DFT results

With PBE, we obtain for Cs₃Cl₂I in P6̄m2 a calculated band gap of 3.69 eV.
With PBEsol, we obtain for a sheet of W2S3Se (remark: doubtful) an electron affinity of 3.51 eV.
Calculations on a sheet of WTe2 (-0.75% biaxial strain in its plane) with PBE+SOC yield an ionization energy of 4.38 eV.
With PBEsol, we obtain for HfZrTa₂Si₄ in Pmmm a density of states within about 0.2 eV of the Fermi level of 0.453 states/eV per atom.
Calculations on Fe₂PI in P6̄m2 with PW91 yield a net moment of 1.15 μB/atom.
With LDA, we obtain for WMoS2Se2 in P3m1 (-1% uniaxial strain along [11-20]) a hole mass (harmonic mean over directions) of 0.781 m_e, an energy relative to the unstrained cell of 1.225 meV/atom and a uniaxial stress, positive in tension of -2.202 GPa.
With PET-MAD-S 1.6 (machine-learned potential), we obtain for SnPbSe₂ in R3̄m (-3.6% biaxial strain in the (10-10) plane) a lowest optical phonon at the zone centre (negative if imaginary) of -35.58 cm⁻¹.
Calculations on InGaAl₂Sb₄ in P4̄m2 with PBE+D3(BJ) yield a hole mass (harmonic mean over directions) of 0.060 m_e.
With PBE, we obtain for ScGa3Al2N6 in P3m1 a volume of 11.9 Å³/atom.
Calculations on SrCaAlTaO₆ in F4̄3m with PBEsol (remark: doubtful) yield a hole mass (harmonic mean over directions) of 1.108 m_e.
Calculations on WMoSe₂Te₂ in P3m1 with MS2 yield a mean electron mass of 0.54 m_e.
Calculations on hcp Y with r²SCAN yield a density of states within about 0.2 eV of the Fermi level of 1.869 states/eV per atom and a mean Fermi velocity of 2.793 10⁵ m/s.